When Cu$_{2}$ZnHfTe$_{4}$ [P$\bar{4}$2m] is calculated with DFT (PBE), the ε(0) is 9.3.